compound, theory, remark, ΔE of reaction with adsorbates at infinite separation [eV]
the reaction MoI4* + Si* → MoI3* + SiI* on Si-terminated Mo3Si(110), r2SCAN+rVV10//rev-vdW-DF2, this method puts whole depositions too far uphill, -0.52
the reaction CH3C(C)CH* → CH3CC* + CH* on Al/Co-terminated CoAl(110), RPBE//rev-vdW-DF2, not checked against measurements, -0.56